Mn at the Σ13 (320)[001] symmetric tilt grain boundary in fcc Cu, substituting for Cu, 1.45 solute atoms per nm² by r2SCAN + Landauer transport (remark: this method missed its lab check on pure metals' clean boundaries; what a magnetic solute adds depends strongly on the functional; may not be converged) -> specific resistance of one spin channel alone (spin up) 0.244 fΩ m², specific resistance of one spin channel alone (spin down) 0.383 fΩ m²
clean RuAl(110) slab, C atom (bonded to 3 H and C; one of 2 alike) of intact adsorbed SiH3(NEt2), surface concentration Γ = 1.00 nm⁻² by r2SCAN ΔSCF on r2SCAN+rVV10 geometries (remark: not checked against measurements; at best metastable, as a reacted form is lower) -> core-level C 1s binding-energy shift (relative to C bonded to 3 H and C in gaseous SiH3(NEt2), after adding the adsorbate-free surface's work function) -0.86 eV, initial-state part of the C 1s shift (relative to C bonded to 3 H and C in gaseous SiH3(NEt2), after adding the adsorbate-free surface's work function) 0.98 eV, final-state (screening) part of the C 1s shift (relative to C bonded to 3 H and C in gaseous SiH3(NEt2), after adding the adsorbate-free surface's work function) -1.84 eV
KIn₄ (#139), geometry optimized at the r²SCAN level by PBEsol + Boltzmann transport with a constant mean free path (remark: not checked against measurements) -> transverse orbital magnetoresistance Δρ/ρ (averaged over three axes, with field times mean free path at 100 T nm) 3.7 %, transverse orbital magnetoresistance Δρ/ρ (averaged over three axes, with field times mean free path at 1000 T nm) 88 %, longitudinal orbital magnetoresistance Δρ/ρ (averaged over three axes, with field times mean free path at 100 T nm) 1.4 %, longitudinal orbital magnetoresistance Δρ/ρ (averaged over three axes, with field times mean free path at 1000 T nm) 19 %
amorphous multicomponent oxide with In, Ga and Zn cations in a mole ratio of 1:3:6, O atom (bonded to 1 Ga and 3 Zn; 3.36 Å from the defect) at interstitial H (charge -1; as a hydroxyl; nearest metals Zn at 2.5 Å, Ga at 2.5 Å, In at 2.6 Å, Zn at 2.6 Å and Zn at 2.9 Å) by r2SCAN (remark: such values missed their lab check; a learned potential made the glass; metals trap two of the electrons, and in HSE06 such forms are almost never as stable as charge +1; includes a lasting rearrangement of the glass; the sign means little, as η is near 1) -> quadrupole coupling C_Q of ¹⁷O 1.81 MHz, field-gradient asymmetry η 0.91
HfZrO4 (Pc), Mg on Hf's site, polar orthorhombic phase, Hf and Zr in alternate (001) planes, charge -1, spin 1/2, about C1 symmetry, nucleus: Zr with 7 O at 2.01 to 2.28 Å, 2.28 Å from the atom with the most spin by HSE06 (remark: the isotropic part lacks core polarization) -> axial ⁹¹Zr hyperfine coupling b (A∥ = a + 2b) 0.22 MHz
clean Co(0001), reaction HfCl4 → HfCl3* + Cl* at a full inhibitor layer of (dimethylamino)trimethylsilane (bound by SiMe3(NMe2) → SiC5H14N* + ½ H2; 2.0 per nm²), less one molecule per cell,, lateral cell area 1.47 nm², under 10 Pa of gas by transition-state theory on rev-vdW-DF2//r2SCAN+rVV10 (remark: not checked against measurements; from a constrained structure, not a true saddle; with estimated vibrations) -> Arrhenius activation energy of the reaction from the adsorbed state (250 °C) 0.16 eV, log10 of the rate constant of the reaction from the adsorbed state in s⁻¹ (250 °C) 11.5, log10 of the reverse rate constant in s⁻¹ (250 °C) 12.0, log10 of the forward rate per site in s⁻¹, ignoring the reverse reaction (250 °C) 4.1
BPSG oxide with atomic ratios B/Si = 3/14 and P/Si = 2/14 (simulation cell Si₂₈B₆P₄O₇₅), reaction P=O + HF → P(F)-OH of one molecule with one P=O bond, at one 1.46 Å bond picked for a low transition state and for a low product, with the attacked P bonded to 4 O, and the double bond's O to 1 P by rev-vdW-DF2 on r2SCAN+rVV10 geometries (remark: barely checked against measurements; the glass is a bond-switching model; other bonds change too; probably about 0.2 eV too low, to judge by coupled cluster on molecules; the highest of 2 saddles) -> transition-state energy (relative to the free gas and the empty glass) 0.14 eV, activation barrier (from the molecule's lowest state beside the bond) 0.47 eV
MoO₂Cl₂ on clean monoclinic HfO₂(1̄11), coverage 0.76 × 10¹⁴ cm⁻², molecular state by HSE06-D3//r2SCAN+rVV10 (remark: not checked against measurements) -> adsorption energy (negative if bound) -3.12 eV
reaction Rh(EtCp)* → Rh(cyclo[C(CHCH3)CHCHCHCH])* + H* on Rh(111) by harmonic transition-state theory on rev-vdW-DF2 (remark: this method missed its lab check on barriers) -> log10 of the forward rate constant in s⁻¹ (200 °C) 5.4, log10 of the forward rate constant in s⁻¹ (300 °C) 6.6, log10 of the forward rate constant in s⁻¹ (400 °C) 7.5, log10 of the backward rate constant in s⁻¹ (300 °C, per site at unit coverages) 4.0
NaCl-type AlN with Y substituting 41.7% of the cations, zero stress, one Al₂₈Y₂₀N₄₈ special quasirandom structure (SQS) by r2SCAN+rVV10 (remark: not checked against measurements) -> lattice constant a 4.537 Å
wz-AlN:Y (16.7 at.% of cations) with Y in unbroken [0001] columns, supercell of Al₄₀Y₈N₄₈, σij = 0 for all components by HSE06 (remark: the same calculation in r2SCAN+rVV10 missed its lab check) -> optical permittivity perpendicular to c 4.57, optical permittivity along c 4.61
ScAl (Pm-3m), Cl trapped at a vacancy of Al, Cl next to 1 Al and 4 Sc, including the vacancy's formation, Cl taken from HCl with release of H2, removed Al referred to the pure element by r2SCAN+rVV10 on rescaled r2SCAN geometries (remark: not checked against measurements) -> solution energy (without zero-point energy) 1.03 eV, solution energy (with zero-point energy from r2SCAN) 1.03 eV
InGaZnO₄ (IGZO) (#10), nitrogen–nitrogen defect pair (N_O–N_O), Ga and Zn ordered in rows, charge -1, C1 symmetry, local vibrational mode: the highest of 2 by RPBE at r2SCAN's lattice (remark: its lab check passed, but had no case like this) -> harmonic wavenumber 725 cm-1
antipolar orthorhombic Pbca ZrO₂ with a silicon cation fraction of 6.25%, +3% biaxial strain relative to the polar phase's (111) plane, lowest-energy orientation for this phase, one Zr₃₀Si₂O₆₄ SQS cell by r2SCAN+rVV10 (remark: not checked against measurements) -> shortest edge of the pseudocubic cell 5.110 Å, middle edge of the pseudocubic cell 5.132 Å, longest edge of the pseudocubic cell 5.292 Å
4H-silicon carbide, niobium replacing carbon, polytype 4H, site C(k), defect charge +2, unpaired electrons: 1, Nb off-site after relaxation, defect density 1e20 cm^-3, scattering by free carriers excluded by HSE06 (partly with r2SCAN force constants) + T-matrix and Boltzmann transport (remark: the same calculation in r2SCAN missed its lab check on dopants that give free carriers; the defect's scattering is probably a little low; leaves out scattering by the defect's spin or reorientation; from a small supercell, whose images affect the defect strongly) -> lattice thermal conductivity at 300 K (perpendicular to c) 144 W/(m K), lattice thermal conductivity at 300 K (along c) 134 W/(m K)
gaseous ZrMe2, name: dimethylzirconium by ωB97M-V//ωB97X-D3(BJ) (remark: not checked against measurements) -> anion vertical detachment energy 0.74 eV
alpha-quartz silica (#154), sulfur–sulfur defect pair (S_O–S_O), defect charge of 0 by r2SCAN (remark: such values missed their lab check) -> initial-state O 1s binding-energy shift from the perfect crystal (one atom 5.2 Å from the defect's centre) -0.08 eV
the gas-phase dissociative electron attachment e⁻ + SiHClI → SiClI + H⁻ by ωB97M-V//ωB97X-D3(BJ) (remark: not checked against measurements) -> thermochemical threshold energy at 0 K 1.17 eV
Br substituting for one Al atom in the top layer of Al/Rh-terminated RhAl(110), Br displaced from the lattice site after relaxation by rev-vdW-DF2 (remark: this method missed its lab check on pure metals) -> substitution energy (Br taken from gaseous HBr minus ½ H2, Al returned to solid Al) 1.06 eV, segregation energy (from the like site 4.3 Å deep, negative if this site is favored) -4.79 eV
the gas-phase reaction Sr(dmap)2 → Sr(dmap) + dmap, dmap: 1-dimethylamino-2-propoxo by PBE0-D3(BJ) -> Sr-O distance to the leaving ligand in the reactant 2.236 Å, Sr-N distance to the leaving ligand in the reactant 2.688 Å, total Wiberg-Mayer bond order to the leaving ligand 0.37, Bader charge on the leaving ligand in the reactant -0.80 e, electronic dissociation energy to unrelaxed fragments 452 kJ/mol
pristine (0001) facet of α-phase Al₂O₃, surface Al atom (bonded to 6 O; 0.7 Å below the adsorbate-free surface's top heavy atom) beside reacted HCOOH (split into CHO2 (on Al) and H (on O)), surface concentration Γ = 0.73 nm⁻² by r2SCAN on r2SCAN+rVV10 geometries (remark: other products may be lower) -> Bader charge of Al (ground state) 2.48 e, Bader charge of Al (with the core hole, counting its charge) 2.92 e
La-doped tetragonal (P42/nmc) ZrO₂ with La on 12.5% of cation sites and compensating vacancies on 3.12% of O sites, 0% biaxial strain relative to the polar phase's (001) plane, lowest-energy orientation for this phase, one Zr₂₈La₄O₆₂ SQS cell by r2SCAN+rVV10 (remark: the tetragonal cell is distorted, and is tetragonal only on average) -> density 6.101 g/cm³, effective polar phonon frequency 135 cm-1
added oxygen atom in amorphous Mo₂C, averaged over cells, tunneling neglected by r2SCAN + harmonic transition-state theory (remark: not checked against measurements; for H in metallic glasses such barriers are mostly above the measured ones; a learned potential made the glass; may be off by several orders of magnitude) -> log10 of the diffusivity in m²/s (25 °C) -47.0, log10 of the diffusivity in m²/s (100 °C) -38.9, log10 of the diffusivity in m²/s (400 °C) -24.6
gas-phase dissociative electron attachment e⁻ + NEtMe2 → (CH3)2NCHCH3 + H⁻, parent molecule: ethyldimethylamine by B2GP-PLYP-D3(BJ)//ωB97X-D3(BJ) (remark: not checked against measurements) -> thermochemical threshold energy at 0 K 3.27 eV
Si(100)-2×1:Cl, with a single Cl on every dimer atom, reaction SiH3Me → SiH2Me* + H* (opening one of the surface's Si-Si bonds; SiH3Me = methylsilane), supercell area of 1.18 nm² by optB88-vdW//r2SCAN+rVV10 (remark: r2SCAN+rVV10 missed its lab check on barriers; a higher saddle may lie on the way) -> activation barrier (from the adsorbed state) 2.15 eV, transition-state energy (relative to the separated reactants) 1.88 eV
Ga₂O₃ with an amorphous structure, Ga atom (bonded to 4 O at 1.83 to 1.87 Å) (the 3rd highest in coupling of 3 such), melt-quench model no. 4, without defects by HSE06 on r2SCAN geometries (remark: such values missed their lab check; a learned potential made the glass) -> quadrupole coupling C_Q of ⁷¹Ga 12.5 MHz
Cu substituting for Al at the metastable form of the coincidence interface of Al-terminated θ-CuAl2(001) with N-terminated WC-type TaN(0001), substituting on the most compressed Al site, one antisite atom per 1.08 nm², matched at 3:15 surface cells, rotated by 15°, TaN strained by 0.1% and -3.7% by r2SCAN (remark: not checked against measurements; an idealized interface, with no sites tried inside the TaN; the clean interface may be only metastable; a lower structure may exist) -> segregation energy from a substitutional site in bulk CuAl2 (negative if bound) 0.95 eV
elementary step Al(C₂H₅)₃* → Al(C₂H₅)₂* + C₂H₅* over the Al/Sc termination of Al₃Sc(111) after deposition of 16.4 Al atoms per nm², A = 1.16 nm² by optB88-vdW//rev-vdW-DF2 (remark: the same calculation in rev-vdW-DF2 missed its lab check on clean surfaces' barriers; the surface itself rearranges; an adsorbed state may be short-lived) -> activation barrier from the adsorbed reactant 0.36 eV
(001) face of bare monoclinic WO₃, ordered monolayer of the alcohol C18H38O (R-OH → RO* + H*, R = octadecyl, H* on a surface anion), 1.84 × 10¹⁴ molecules/cm², 1 per cell by optB88-vdW on rev-vdW-DF2 geometries (remark: not checked against measurements; protons moved, so the layer isn't quite the equation's product) -> reaction energy per molecule (from the uncoated surface and the gas, negative if favourable) -3.18 eV
gaseous ZnH(NMe2), name: (dimethylamido)hydridozinc by CCSD(T)//ωB97X-D3(BJ) (remark: not checked against measurements; the ion is at best metastable) -> adiabatic electron affinity -0.26 eV, anion vertical detachment energy 0.66 eV
body-centered cubic lithium metal by PBEsol (remark: not checked against measurements) -> ballistic conductance per area (across the (001) plane) 0.796 ×10¹⁵ S/m², ballistic conductance per area (across the (110) plane) 0.789 ×10¹⁵ S/m², ballistic conductance per area (across the (111) plane) 0.816 ×10¹⁵ S/m², ballistic conductance per area (mean over all planes) 0.797 ×10¹⁵ S/m²
BCl₂⁻ formation by electron attachment to gas-phase BCl₂Br with loss of a neutral bromine atom by PBE0-D3(BJ)//ωB97X-D3(BJ) (remark: not checked against measurements) -> thermochemical threshold energy at 0 K 3.07 eV